Calculations on Br3Sr (P-1) with DFT-r2SCAN (remark: without LO-TO splitting) yield an ω_max(Γ) of 206 cm-1.
Calculations on AuCsF6 (R-3) (-1% biaxial strain in the (10-10) plane) with DFT-r2SCAN yield a calculated bandgap energy of 2.93 eV.
With DFT-PBEsol, we obtain for ordered AgI0.25Cl0.25Br0.5 (I-4) a second-order elastic constant C13 of 34.63 GPa, a second-order elastic constant C33 of 38.24 GPa, a second-order elastic constant C44 of 6.52 GPa, a Voigt-Reuss-Hill Poisson ratio ν_VRH of 0.445, a speed of sound (longitudinal, polycrystalline) of 2.786 km s⁻¹ and a transverse wave speed c_T in a polycrystalline solid of 0.881 km s⁻¹.
Calculations on rhombohedral KNbO3 (-1% biaxial strain in the (11-20) plane) with DFT-HSE06 yield a calculated minimum direct energy gap of 4.501 eV.
With DFT-HSE06, we obtain for PbNb2O6 (C2/m) (+3% biaxial strain in the (001) plane) a cell length a of 10.31 angstrom, a unit cell dimension b of 3.969 angstrom, a c of 7.509 angstrom, a density ρ of 5.882 g/cc, an avg. NN distance r_NN of 1.944 angstrom and a shortest Pb–neighbor distance in the first coordination shell of 2.533 angstrom. Experiment gives unstrained PbNb2O6 (phase not stated) a density of 6.6 g/cm³ (298 K).
Calculations on LaCu2InO4 (P-3m1) (-3% biaxial strain in the (0001) plane) with DFT-HSE06 yield a cell length a of 3.489 angstrom, a c of 11.68 angstrom, a density ρ of 5.998 g/cc, an avg. NN distance r_NN of 1.940 angstrom, a shortest Cu–neighbor distance in the first coordination shell of 1.817 angstrom and a maximum distance from Cu to its first-shell neighbors of 1.831 angstrom.
Calculations on NaCa4B3N6 (Im-3m) with PET-OMat-S (machine-learned potential) yield a softest optical mode frequency at q = 0 (negative if unstable) of 110.0 cm-1.
Calculations on GaRhSr (P4/nmm) (-1.5% biaxial strain in the (001) plane) with DFT-PBEsol yield a D(E) averaged from about 0.2 eV below to about 0.2 eV above E_F of 0.354 states/eV per atom, an E_strained − E_unstrained of 4.186 meV/atom and an average in-plane stress (tensile positive) of -1.791 GPa.
Calculations on Cl6Na2PbSn (R3) with DFT-HSE06 yield a calculated bandgap energy of 4.18 eV.
With TM, we obtain for C3NNb4 (Cmmm) a D(E) averaged from about 0.2 eV below to about 0.2 eV above E_F of 0.296 states/eV per atom.
Calculations on C4Ti3W (Pmm2) with DFT (LDA) yield a formation enthalpy of -0.16 eV per atom.
With DFT-PBEsol, we obtain for FH3K4 (I4/mmm) (at 3 GPa) a static relative permittivity of 6.0.
With SCAN0, we obtain for BeCdGeO2S2 (C2) a volume of 15.7 Å³ per atom.
With BEEF-vdW, we obtain for ordered Mg0.4Zn0.6S (R3m) (+3.38% shear strain between [1-100] and [11-20]) a calculated minimum direct energy gap of 2.290 eV.
With DFT-r2SCAN, we obtain for HfTi2 (P-6m2) a formation enthalpy of 0.07 eV per atom.
Calculations on Al3InSe4 (Pm-3m) (+1.6% uniaxial strain along [110]) with optB88-vdW yield a volume of 23.3 Å³ per atom.
With PBEsol+D3, we obtain for AgCu2PS4 (Pmn21) (+1.6% biaxial strain in the (001) plane, other dimensions held) a calculated minimum direct energy gap of 1.442 eV.
Calculations on GeIn2La3 (P-3m1) with DFT-HSE06 yield a softest optical mode frequency at q = 0 (negative if unstable) of 55.69 cm-1.
With DFT-r2SCAN, we obtain for MnAlSn (Pnma) (+1.6% biaxial strain in the (001) plane) a volume of 15.5 Å³ per atom.
With DFT-PBEsol, we obtain for In4LaO12Y3 (Pm) a static relative permittivity of 30.9.
With DFT-r2SCAN, we obtain for CuMgNi (Imma) a cell length a of 4.818 angstrom, a unit cell dimension b of 4.890 angstrom, a c of 6.818 angstrom, a density ρ of 6.060 g/cc and an avg. NN distance r_NN of 2.548 angstrom.
With DFT-HSE06, we obtain for MoNbP3Zr (R3) (on the lattice of TaNbMoP3) a softest optical mode frequency at q = 0 (negative if unstable) of 199.1 cm-1.
Calculations on BaIn5 (P6/mmm) with DFT-PBEsol yield a formation enthalpy of -0.29 eV per atom.
Calculations on LiScSTe (Cc) with DFT-PBEsol yield a m_e* of 1.16 m0.
With DFT-PBEsol, we obtain for AsB4InPSb3 (P1) a bulk modulus B_0 of 99 GPa.
With DFT-PBEsol, we obtain for Sc2Ru4BCSi2 (Amm2) a formation enthalpy of -0.57 eV per atom.
With v2-sregTM, we obtain for AlHg3La (I4mm) (+1% biaxial strain in the (001) plane, other dimensions held) a D(E) averaged from about 0.2 eV below to about 0.2 eV above E_F of 0.427 states/eV per atom.
With PBEsol0, we obtain for CaF6Rb2Zn (Fm-3m) (on the lattice of Rb2CaCdF6) a calculated bandgap energy of 8.15 eV.
Calculations on Li5O5V (C2/m) with DFT-PBEsol (remark: doubtful) yield a harmonic mean of the directional hole effective masses of 1.466 m0.
Calculations on Mo4Ta (I4/mmm) with rVV10 yield a D(E) averaged from about 0.4 eV below to about 0.4 eV above E_F of 0.507 states/eV per atom.
With mBEEF, we obtain for S6SnZr2 (P-3m1) a calculated bandgap energy of 1.39 eV.
Calculations on CuS (P63mc) (+1.2% biaxial strain in the (0001) plane) with DFT-HSE06 yield a D(E) averaged from about 0.4 eV below to about 0.4 eV above E_F of 0.654 states/eV per atom, an E_strained − E_unstrained of 1.718 meV/atom and an average in-plane stress (tensile positive) of 1.046 GPa.